Calculations on PrGaO3 (space group Pnma) with r²SCAN yield a u_rms(O) along a at 298 K of 0.079 angstrom, a root mean square displacement (RMSD) of O along the crystallographic b axis at 298 K of 0.076 angstrom and a u_rms of O along c at 298 K of 0.075 angstrom.
Calculations on RbTlO₂ (space group R3̄m, no. 166) with r²SCAN yield a u_rms of Rb along c at 298 K of 0.106 angstrom, an rms vibrational amplitude of rubidium in a direction perpendicular to c at 298 K of 0.111 angstrom, a u_rms of Tl along c at 298 K of 0.090 angstrom, an rms vibrational amplitude of thallium in a direction perpendicular to c at 298 K of 0.076 angstrom, a u_rms of O along c at 298 K of 0.094 angstrom and an rms vibrational amplitude of oxygen in a direction perpendicular to c at 298 K of 0.097 angstrom.
Calculations on Mn₃Nb₆O₁₁ (space group P3̄m1, no. 164) with r2SCAN+U yield a u_rms of Mn along c at 298 K of 0.066 angstrom, an rms vibrational amplitude of manganese in a direction perpendicular to c at 298 K of 0.080 angstrom, a u_rms of Nb along c at 298 K of 0.055 angstrom, an rms vibrational amplitude of niobium in a direction perpendicular to c at 298 K of 0.054 angstrom, a u_rms of O along c at 298 K of 0.072 angstrom and an rms vibrational amplitude of oxygen in a direction perpendicular to c at 298 K of 0.073 angstrom.
Calculations on Gd3AlO6 (space group Cmc21) with r²SCAN yield a u_rms(Gd) along a at 298 K of 0.065 angstrom, a root mean square displacement (RMSD) of Gd along the crystallographic b axis at 298 K of 0.067 angstrom, a u_rms of Gd along c at 298 K of 0.064 angstrom, a u_rms(Al) along a at 298 K of 0.071 angstrom, a root mean square displacement (RMSD) of Al along the crystallographic b axis at 298 K of 0.065 angstrom and a u_rms of Al along c at 298 K of 0.059 angstrom.
Calculations on hexagonal Dy₂O₃ with r²SCAN yield a u_rms of Dy along c at 298 K of 0.067 angstrom, an rms vibrational amplitude of dysprosium in a direction perpendicular to c at 298 K of 0.070 angstrom, a u_rms of O along c at 298 K of 0.084 angstrom and an rms vibrational amplitude of oxygen in a direction perpendicular to c at 298 K of 0.085 angstrom.
With r²SCAN, we obtain for LaAl(BO₃)₂ (space group R3̄, no. 148) a u_rms of La along c at 298 K of 0.076 angstrom, an rms vibrational amplitude of lanthanum in a direction perpendicular to c at 298 K of 0.097 angstrom, a u_rms of Al along c at 298 K of 0.076 angstrom, an rms vibrational amplitude of aluminum in a direction perpendicular to c at 298 K of 0.066 angstrom, a u_rms of B along c at 298 K of 0.081 angstrom and an rms vibrational amplitude of boron in a direction perpendicular to c at 298 K of 0.071 angstrom.
Calculations on VB2O4 (space group C2/c) with r2SCAN+U yield a u_rms(O) along a at 298 K of 0.062 angstrom, a root mean square displacement (RMSD) of O along the crystallographic b axis at 298 K of 0.059 angstrom and a u_rms of O along c at 298 K of 0.057 angstrom.
Calculations on ZnBeS₂ (space group Pna2₁, no. 33) with r²SCAN yield a u_rms(Zn) along a at 298 K of 0.093 angstrom, a root mean square displacement (RMSD) of Zn along the crystallographic b axis at 298 K of 0.092 angstrom, a u_rms of Zn along c at 298 K of 0.092 angstrom, a u_rms(Be) along a at 298 K of 0.090 angstrom, a root mean square displacement (RMSD) of Be along the crystallographic b axis at 298 K of 0.090 angstrom and a u_rms of Be along c at 298 K of 0.090 angstrom.
Calculations on BaSbO₂Cl (space group Cmcm, no. 63) with r²SCAN yield a u_rms(Ba) along a at 298 K of 0.097 angstrom, a root mean square displacement (RMSD) of Ba along the crystallographic b axis at 298 K of 0.103 angstrom, a u_rms of Ba along c at 298 K of 0.095 angstrom, a u_rms(Sb) along a at 298 K of 0.097 angstrom, a root mean square displacement (RMSD) of Sb along the crystallographic b axis at 298 K of 0.094 angstrom and a u_rms of Sb along c at 298 K of 0.076 angstrom.
Calculations on Ag₂InAlO₄ (space group P3̄m1, no. 164) with r²SCAN yield a u_rms of O along c at 298 K of 0.074 angstrom and an rms vibrational amplitude of oxygen in a direction perpendicular to c at 298 K of 0.082 angstrom.
With r²SCAN, we obtain for Sm₃MnGaS₇ (space group P6₃, no. 173) a u_rms of S along c at 298 K of 0.090 angstrom and an rms vibrational amplitude of sulfur in a direction perpendicular to c at 298 K of 0.090 angstrom.
With r2SCAN+rVV10, we obtain for CsNdZnTe₃ (space group Cmcm, no. 63) a u_rms(Zn) along a at 298 K of 0.138 angstrom, a root mean square displacement (RMSD) of Zn along the crystallographic b axis at 298 K of 0.152 angstrom, a u_rms of Zn along c at 298 K of 0.124 angstrom, a u_rms(Te) along a at 298 K of 0.114 angstrom, a root mean square displacement (RMSD) of Te along the crystallographic b axis at 298 K of 0.128 angstrom and a u_rms of Te along c at 298 K of 0.121 angstrom.
Calculations on Ca₂GeB₂O₇ (space group P4̄2₁m, no. 113) with r²SCAN yield a u_rms of Ca along c at 298 K of 0.074 angstrom, an rms vibrational amplitude of calcium in a direction perpendicular to c at 298 K of 0.073 angstrom, a u_rms of Ge along c at 298 K of 0.062 angstrom, an rms vibrational amplitude of germanium in a direction perpendicular to c at 298 K of 0.055 angstrom, a u_rms of B along c at 298 K of 0.064 angstrom and an rms vibrational amplitude of boron in a direction perpendicular to c at 298 K of 0.069 angstrom.
Calculations on V₄Fe₂Si₅ (space group Ibam, no. 72) with r²SCAN yield a u_rms(V) along a at 298 K of 0.059 angstrom, a root mean square displacement (RMSD) of V along the crystallographic b axis at 298 K of 0.060 angstrom, a u_rms of V along c at 298 K of 0.068 angstrom, a u_rms(Fe) along a at 298 K of 0.078 angstrom, a root mean square displacement (RMSD) of Fe along the crystallographic b axis at 298 K of 0.061 angstrom and a u_rms of Fe along c at 298 K of 0.054 angstrom.
With r2SCAN+rVV10, we obtain for NaGdSe₂ (space group R3̄m, no. 166) a u_rms of Na along c at 298 K of 0.126 angstrom, an rms vibrational amplitude of sodium in a direction perpendicular to c at 298 K of 0.138 angstrom, a u_rms of Gd along c at 298 K of 0.103 angstrom, an rms vibrational amplitude of gadolinium in a direction perpendicular to c at 298 K of 0.081 angstrom, a u_rms of Se along c at 298 K of 0.095 angstrom and an rms vibrational amplitude of selenium in a direction perpendicular to c at 298 K of 0.090 angstrom.
Calculations on MgMnSbO₆ (space group P3̄1c, no. 163) with r2SCAN+U yield a u_rms of Mg along c at 298 K of 0.086 angstrom, an rms vibrational amplitude of magnesium in a direction perpendicular to c at 298 K of 0.084 angstrom, a u_rms of Mn along c at 298 K of 0.077 angstrom, an rms vibrational amplitude of manganese in a direction perpendicular to c at 298 K of 0.065 angstrom, a u_rms of Sb along c at 298 K of 0.076 angstrom and an rms vibrational amplitude of antimony in a direction perpendicular to c at 298 K of 0.068 angstrom.
Calculations on Sr₂Cu(HSeO₃)₂(SeO₃)₂ (space group P1̄, no. 2) with r²SCAN yield a u_rms(Sr) along a at 298 K of 0.106 angstrom, a root mean square displacement (RMSD) of Sr along the crystallographic b axis at 298 K of 0.105 angstrom, a u_rms of Sr along c at 298 K of 0.097 angstrom, a u_rms(Cu) along a at 298 K of 0.073 angstrom, a root mean square displacement (RMSD) of Cu along the crystallographic b axis at 298 K of 0.117 angstrom and a u_rms of Cu along c at 298 K of 0.093 angstrom.
Calculations on LaAlTeO₆ (space group P3̄1c, no. 163) with r²SCAN yield a u_rms of La along c at 298 K of 0.064 angstrom, an rms vibrational amplitude of lanthanum in a direction perpendicular to c at 298 K of 0.085 angstrom, a u_rms of Al along c at 298 K of 0.077 angstrom, an rms vibrational amplitude of aluminum in a direction perpendicular to c at 298 K of 0.064 angstrom, a u_rms of Te along c at 298 K of 0.064 angstrom and an rms vibrational amplitude of tellurium in a direction perpendicular to c at 298 K of 0.056 angstrom.
Calculations on Cd₂GeP₄ (space group Pnma, no. 62) with r²SCAN yield a u_rms(P) along a at 298 K of 0.096 angstrom, a root mean square displacement (RMSD) of P along the crystallographic b axis at 298 K of 0.092 angstrom and a u_rms of P along c at 298 K of 0.094 angstrom.
With r2SCAN+rVV10, we obtain for Cs₂ZnBr₄ (space group Pnma, no. 62) a u_rms(Cs) along a at 298 K of 0.177 angstrom, a root mean square displacement (RMSD) of Cs along the crystallographic b axis at 298 K of 0.196 angstrom, a u_rms of Cs along c at 298 K of 0.225 angstrom, a u_rms(Zn) along a at 298 K of 0.158 angstrom, a root mean square displacement (RMSD) of Zn along the crystallographic b axis at 298 K of 0.157 angstrom and a u_rms of Zn along c at 298 K of 0.155 angstrom.
Calculations on ScVO₄ (space group Cmcm, no. 63) with r²SCAN yield a u_rms(Sc) along a at 298 K of 0.083 angstrom, a root mean square displacement (RMSD) of Sc along the crystallographic b axis at 298 K of 0.086 angstrom, a u_rms of Sc along c at 298 K of 0.069 angstrom, a u_rms(V) along a at 298 K of 0.063 angstrom, a root mean square displacement (RMSD) of V along the crystallographic b axis at 298 K of 0.072 angstrom and a u_rms of V along c at 298 K of 0.076 angstrom.
Calculations on Sr₂YCu₂AlO₇ (space group Ima2, no. 46) with r²SCAN yield a u_rms(Sr) along a at 298 K of 0.077 angstrom, a root mean square displacement (RMSD) of Sr along the crystallographic b axis at 298 K of 0.091 angstrom, a u_rms of Sr along c at 298 K of 0.092 angstrom, a u_rms(Y) along a at 298 K of 0.071 angstrom, a root mean square displacement (RMSD) of Y along the crystallographic b axis at 298 K of 0.069 angstrom and a u_rms of Y along c at 298 K of 0.067 angstrom.
With r2SCAN+U, we obtain for NiScF₅ (space group C2/c, no. 15) a u_rms(Ni) along a at 298 K of 0.069 angstrom, a root mean square displacement (RMSD) of Ni along the crystallographic b axis at 298 K of 0.075 angstrom, a u_rms of Ni along c at 298 K of 0.074 angstrom, a u_rms(Sc) along a at 298 K of 0.069 angstrom, a root mean square displacement (RMSD) of Sc along the crystallographic b axis at 298 K of 0.076 angstrom and a u_rms of Sc along c at 298 K of 0.085 angstrom.
With r²SCAN, we obtain for alpha-Zn₂V₂O₇ (space group C2/c, no. 15) a u_rms(Zn) along a at 298 K of 0.106 angstrom, a root mean square displacement (RMSD) of Zn along the crystallographic b axis at 298 K of 0.085 angstrom, a u_rms of Zn along c at 298 K of 0.090 angstrom, a u_rms(V) along a at 298 K of 0.094 angstrom, a root mean square displacement (RMSD) of V along the crystallographic b axis at 298 K of 0.094 angstrom and a u_rms of V along c at 298 K of 0.078 angstrom.
Calculations on BaDy2O4 (space group Pnma) with r²SCAN yield a u_rms(Ba) along a at 298 K of 0.077 angstrom, a root mean square displacement (RMSD) of Ba along the crystallographic b axis at 298 K of 0.076 angstrom, a u_rms of Ba along c at 298 K of 0.084 angstrom, a u_rms(Dy) along a at 298 K of 0.068 angstrom, a root mean square displacement (RMSD) of Dy along the crystallographic b axis at 298 K of 0.061 angstrom and a u_rms of Dy along c at 298 K of 0.066 angstrom.
With r2SCAN+U, we obtain for SrMgCr(PO₄)₂ (space group P1̄, no. 2) a u_rms(Sr) along a at 298 K of 0.108 angstrom, a root mean square displacement (RMSD) of Sr along the crystallographic b axis at 298 K of 0.084 angstrom, a u_rms of Sr along c at 298 K of 0.083 angstrom, a u_rms(Mg) along a at 298 K of 0.083 angstrom, a root mean square displacement (RMSD) of Mg along the crystallographic b axis at 298 K of 0.092 angstrom and a u_rms of Mg along c at 298 K of 0.105 angstrom.
With r2SCAN+U, we obtain for Ba₂MnTiO₆ (space group R3̄m, no. 166) a u_rms of O along c at 298 K of 0.077 angstrom and an rms vibrational amplitude of oxygen in a direction perpendicular to c at 298 K of 0.078 angstrom.
Calculations on Ho₂Te₄O₁₁ (space group C2/c, no. 15) with r²SCAN yield a u_rms(Ho) along a at 298 K of 0.069 angstrom, a root mean square displacement (RMSD) of Ho along the crystallographic b axis at 298 K of 0.074 angstrom, a u_rms of Ho along c at 298 K of 0.081 angstrom, a u_rms(Te) along a at 298 K of 0.080 angstrom, a root mean square displacement (RMSD) of Te along the crystallographic b axis at 298 K of 0.080 angstrom and a u_rms of Te along c at 298 K of 0.079 angstrom.
Calculations on La₂Pd₂O₅ (space group P4₂/m, no. 84) with r²SCAN yield a u_rms of La along c at 298 K of 0.070 angstrom, an rms vibrational amplitude of lanthanum in a direction perpendicular to c at 298 K of 0.070 angstrom, a u_rms of Pd along c at 298 K of 0.059 angstrom, an rms vibrational amplitude of palladium in a direction perpendicular to c at 298 K of 0.065 angstrom, a u_rms of O along c at 298 K of 0.073 angstrom and an rms vibrational amplitude of oxygen in a direction perpendicular to c at 298 K of 0.080 angstrom.
With r²SCAN, we obtain for LaFeSi₂ (space group Cmcm, no. 63) a u_rms(Si) along a at 298 K of 0.084 angstrom, a root mean square displacement (RMSD) of Si along the crystallographic b axis at 298 K of 0.084 angstrom and a u_rms of Si along c at 298 K of 0.073 angstrom.
Calculations on Li₂B₂O₄(OH)₄ (space group P2₁/c, no. 14) with r2SCAN+rVV10 yield a u_rms(B) along a at 298 K of 0.085 angstrom, a root mean square displacement (RMSD) of B along the crystallographic b axis at 298 K of 0.089 angstrom, a u_rms of B along c at 298 K of 0.097 angstrom, a u_rms(O) along a at 298 K of 0.096 angstrom, a root mean square displacement (RMSD) of O along the crystallographic b axis at 298 K of 0.100 angstrom and a u_rms of O along c at 298 K of 0.108 angstrom.
With r²SCAN, we obtain for melilite-type Ba₂ZnGe₂OS₆ a u_rms of O along c at 298 K of 0.107 angstrom, an rms vibrational amplitude of oxygen in a direction perpendicular to c at 298 K of 0.119 angstrom, a u_rms of S along c at 298 K of 0.103 angstrom and an rms vibrational amplitude of sulfur in a direction perpendicular to c at 298 K of 0.115 angstrom.